DFT results

* TaPt9In2 (space group P4/mmm), neutral Pt vacancy, site 2e at 0 0.5 0.5, Pt-rich: r²SCAN E_f 1.0 eV
* tetragonal Cu2GaBS4 (110) surface (space group I-4, No. 82), outermost layer S, subsurface CuGa and, on the other side, outermost layer CuBS2, subsurface S: r²SCAN mean surface energy γ 0.48 J/m^2, offset of the empty surface band minimum below the bulk CBM 0.81 eV, isotropic part of the mean tensile surface stress 0.7 N/m
* bixbyite In2O3 (space group Ia-3), C on O's site next to Zn on In's site: r²SCAN (remark: the host may rearrange around C_O(+4)) binding energy E_b for C_O^{+4} + Zn_In^{-1} -> (C_O–Zn_In)^{+3} (positive = bound) 2.77 eV
* monoclinic TlAlGeS3 (space group P2_1/m, No. 11), As incorporated on the Ge sublattice (AsGe): r²SCAN with HSE06 band edges (+1/−1) defect level above the top of the valence band 0.54 eV, (+1/−1) defect level below the bottom of the conduction band 0.57 eV
* hexagonal boron nitride, Be–vacancy defect pair (BeB–VB): r²SCAN (remark: Be_B–v_B can rearrange into a lower defect; v_B can rearrange into a lower defect) binding energy E_b for Be_B^{-1} + V_B^{0} -> (Be_B–V_B)^{-1} (positive = bound) 1.02 eV, binding energy E_b for Be_B^{-1} + V_B^{-1} -> (Be_B–V_B)^{-2} (positive = bound) -0.59 eV
* orthorhombic Si2N2O (disilicon dinitride oxide) (space group Cmc2_1, No. 36), B–C defect pair (BSi–CN): r²SCAN (remark: B_Si–C_N(+2) has rearranged away from the named sites; the host may rearrange around B_Si–C_N(+2); B_Si–C_N can rearrange into a lower defect) binding energy E_b for B_Si^{+1} + C_N^{+1} -> (B_Si–C_N)^{+2} (positive = bound) 1.58 eV
* In2TeO6 (space group P321), interstitial Te: HSE06 (+6/+4) defect level above the top of the valence band 0.66 eV, (+6/+4) defect level below the bottom of the conduction band 2.43 eV
* Zr3.75Y1.25Si3 (space group P63/mcm), random alloy: r²SCAN E_form -0.8 eV per atom
* FeB-type zirconium monogermanide (100) surface, outermost layer Zr, subsurface Ge: r²SCAN Δz of surface Zr (positive away from the slab center) -0.37 Å
* In2Se (space group Pnnm): r²SCAN+rVV10 E_form -0.3 eV per atom
* monoclinic hafnia (space group P2_1/c, No. 14), Nb–S defect pair (NbHf–SO): r²SCAN (remark: a level of Nb_Hf–S_O may be missing) metastable (+6/+5) defect level above the top of the valence band -0.58 eV, metastable (+5/+4) defect level above the top of the valence band 0.99 eV, metastable (+4/+3) defect level above the top of the valence band 0.00 eV, metastable (+3/+2) defect level above the top of the valence band 1.33 eV, metastable (+2/+1) defect level above the top of the valence band 0.61 eV
* perovskite YGaO3, Y vacancy migration, ion charge: 3, path: the easiest: r²SCAN on a learned potential's paths diffusion energy barrier 3.41 eV
* α-aluminum oxide, F–F defect pair (FO–FO): HSE06 metastable (+2/+1) defect level above the top of the valence band 6.92 eV, metastable (+2/+1) defect level below the bottom of the conduction band 1.19 eV, metastable (+1/0) defect level above the top of the valence band 6.28 eV, metastable (+1/0) defect level below the bottom of the conduction band 1.82 eV, metastable (0/−1) defect level above the top of the valence band 7.80 eV, metastable (0/−1) defect level below the bottom of the conduction band 0.30 eV
* orthorhombic CaYAu2Ga4 (space group Amm2, No. 38): r²SCAN E_form -0.7 eV per atom
* tetragonal AgCuHgSiSe4 (space group I-4, No. 82), F incorporated on the Se sublattice (FSe): r²SCAN with HSE06 band edges (remark: further charges may be stable) (+1/−1) defect level above the top of the valence band 0.80 eV, (+1/−1) defect level below the bottom of the conduction band 0.05 eV
* Ta2CoAl3 (space group R-3m), (01-12) surface, ending in half a plane of Al over Ta: r²SCAN surface energy 2.6 J/m^2